{"compound": "Mg3Fe9Ti4O24", "space_group": "P1", "method": "r2SCAN+U", "volume [Å³/atom]": 10}
{"compound": "trigonal EuTiSbO6", "space_group": "#149", "method": "the free ion's multiplets", "free f ion's effective moment at 300 K [μB]": 3.1}
{"compound": "orthorhombic TlOBr", "space_group": "#59", "method": "vdW-DF3-opt2", "theoretical band gap [eV]": 0.5}
{"compound": "BiIrTe", "space_group": "P213", "method": "r2SCAN+rVV10", "density [g/cm³]": 12.56, "energy above competing phases [meV/atom]": -96, "cohesive energy [eV/atom]": 4.51, "lab value": "BiIrTe (pyrite-type derivative): density 12.79 g/cm³ (298 K, X-ray density)"}
{"compound": "orthorhombic CuBS2", "space_group": "#21", "method": "DFT-r2SCAN", "volume [Å³/atom]": 14}
{"compound": "MnTcO3", "space_group": "R3", "method": "r2SCAN+U", "magnetic moment [μB/atom]": 1.6}
{"compound": "CsFe(SO4)2", "space_group": "P-3", "method": "DFT-r2SCAN", "formation energy [eV/atom]": -1.7}
{"compound": "tetragonal LaCoGe3", "space_group": "#107", "method": "DFT-r2SCAN", "density [g/cm³]": 7.43, "energy above competing phases [meV/atom]": -45, "cohesive energy [eV/atom]": 4.63, "states at Fermi level [per eV per atom]": 0.35}
{"compound": "trigonal CaMg2Bi2", "space_group": "#164", "method": "r2SCANh", "theoretical band gap [eV]": 1.5}
{"compound": "tetragonal FeSbO4", "space_group": "#113", "method": "DFT-HSE06", "theoretical least direct gap [eV]": 3.53, "density [g/cm³]": 6.08, "lab value": "FeSbO4 (rutile, P42/mnm): density 6 g/cm³ (powder)"}
{"compound": "trigonal Y2PBr2", "space_group": "#164", "method": "r2SCAN+rVV10", "volume [Å³/atom]": 27}
{"compound": "orthorhombic CsLiGeF6", "space_group": "#74", "method": "DFT-r2SCAN", "formation energy [eV/atom]": -2.9}